Task: estimate the r2SCAN meta-GGA result for orthorhombic ordered W0.5Mo0.5O3 in Imma (+1.5% uniaxial strain along [010]).
Answer: longest distance from Mo to its first shell of neighbours 1.921 Å and mean transverse strain -0.331 %